Crystal  Symmetry  Case  Method  Remark  Result
cluster of 4 Al atoms on Co(0001)  -  lowest-energy flat-lying configuration  RPBE  -  shortest Al-Al distance within the cluster 2.69 Å; shortest distance to a surface Co atom 2.41 Å; net Bader charge on the cluster 2.86 e; net Hirshfeld spin moment on the cluster 0.2 μB; adhesion energy against the free cluster frozen in this shape (positive if bound) 8.65 eV
gas-phase dissociative electron attachment e⁻ + FeCpCl(CO) → FeCp(CO) + Cl⁻  -  -  r²SCAN-D4//ωB97X-D3(BJ)  not checked against measurements; a ground state's spin is unsure  thermochemical threshold energy at 0 K -0.09 eV
gaseous SiF(OMe)3  -  name: fluorotrimethoxysilane  ωB97X-D3(BJ)  -  Si-F distance 1.604 Å; Si-O distance (center to ligand) 1.617 Å; smallest F-Si-O angle 108 degrees; largest F-Si-O angle 109 degrees; O-Si-O angle 110 degrees
reaction Ru(C2H5)Cp(CO)2* + O* → Ru(C2H5)Cp(CO)* + CO2* on Ru(0001) precovered with 5.0 O per nm²  -  A = 1.59 nm²  RPBE//rev-vdW-DF2  the barrier may be too low, as DFT didn't follow the whole path; DFT didn't follow the whole path  activation barrier from the separately adsorbed reactants 1.49 eV
half-cell reaction [SbCl(OH)5]⁻ + 2 H⁺ + 2 e⁻ ⇌ [SbCl(OH)3]⁻ + 2 H2O (aqueous)  -  -  PBE0-D3(BJ)/SMD//B3LYP-D4 with no outer waters  the same calculation in ωB97M-V/SMD missed its lab check; the method's mean absolute error on like measurements is 0.38 V  standard reduction potential vs SHE 0.66 V
pentatungsten trisilicide (W5Si3)  I4/mcm  Si-on-W antisite, W 4b site  r²SCAN  -  relaxation volume (192-site supercell) -1.7 Å³; distance from the defect atom to the nearest Si atom 2.39 Å; displacement of the Si defect atom from the center of its site 0.58 Å; Bader charge of the Si defect atom -0.06 e
cyclo[C(CH2CH3)CH2CH2CH2CH]* → cyclo[C(CH2CH3)CH2CH2CHCH]* + H* on Ru/Si-terminated CsCl-type RuSi(110)  -  -  rev-vdW-DF2  this method missed its lab check  activation barrier from the adsorbed reactant 0.86 eV; energy of the transition state relative to the gas-phase reactant -0.07 eV
Al2O3 (amorphous, bare surface)  -  reaction MoF6 → MoF5* + F*, supercell area of 1.11 nm²  rev-vdW-DF2//r²SCAN+rVV10  not checked against measurements; one patch of a glass that a learned potential made  reaction energy (from the separated reactants to the adsorbed products) -2.23 eV
normal-density amorphous SiO2 generated by bond switching  -  one CO2 molecule, min.-energy site, 1 cell, d(center–nearest atom) = 2.85 Å in pristine glass, min. contact d(C···O) = 2.87 Å  PBE0-D3(BJ) on r²SCAN+rVV10 geometries  not checked against measurements; the glass is a bond-switching model  solution energy (from the free gas, negative if bound) -0.41 eV
Cl atom loss from gaseous SnClI to form SnI  -  -  PBE0-D3(BJ)//ωB97X-D3(BJ)  not checked against measurements  bond dissociation energy at 0 K 3.81 eV
ZrO2:Al (6.25 cat%) in the monoclinic P21/c phase with compensating V_O on 1.56% of sites  -  in-plane lattice fixed to the polar phase's (001) plane at +2% biaxial strain, most stable orientation of this phase, one Zr30Al2O63 special quasirandom structure  r²SCAN+rVV10  -  mean Bader charge of Al 2.59 e; mean Bader charge of Zr 2.68 e; mean Bader charge of O -1.36 e
[Ta(C6H5O)(OH)4(H2O)] in aqueous solution  -  octahedral, singlet, ligand bound by 1 phenolic O; ligand, in any protonation state: phenolate  ωB97M-V/SMD//B3LYP-D4 with 12 explicit outer waters  -  total intrinsic atomic orbital charge on the outer waters 0.17 e
O vacancy in the near-interface region of amorphous Al2O3 on (001)-oriented bixbyite In2O3  -  4.7 Å into the bixbyite In2O3 from interface 1, total charge +1, reaction: H in the O vacancy → the vacancy + H on a nearby anion  HSE06 + transition-state theory with a kT/h prefactor  one path at one site in one model; not checked against measurements  log10 of the zero-point-corrected forward rate per second (at 125 °C) -6.9; log10 of the zero-point-corrected forward rate per second (at 400 °C) 1.4; log10 of the zero-point-corrected reverse rate per second (at 125 °C) 3.8; log10 of the zero-point-corrected reverse rate per second (at 400 °C) 7.8
CH3CH* decomposition to CH3C* + H* on Al3Ta(110)  -  -  non-spin-polarized r²SCAN+rVV10//rev-vdW-DF2 in VASP  the same calculation in rev-vdW-DF2 missed its lab check; these minima needn't be the lowest  forward barrier from the local minimum just before the transition state 0.572 eV; reverse barrier from the local minimum just after the transition state 0.200 eV
acetic acid adsorbed on bare monoclinic WO3(001)  -  intact molecule, surface coverage 0.92 nm^-2  HSE06-D3//r²SCAN+rVV10  -  adsorption energy (negative if bound) -1.24 eV
4H polytype of SiC (P6₃mc) in which arsenic occupies 0.781% of the silicon sites (3.8×10²⁰ dopants per cm³)  -  periodically repeated neutral dopants, k site coordinated by 4 C, r2SCAN lattice constants of the pristine host, site symmetry 3m, no SOC  LAK on r²SCAN geometries  the same calculation in HSE06 missed its lab check; another form is close in energy, and other methods may prefer it  theoretical change in the band gap (undoped host with as many electrons in jellium) -0.009 eV; optical effective mass (undoped host with as many electrons in jellium) 0.421 m_e; unscreened plasma energy (undoped host with as many electrons in jellium) 1.11 eV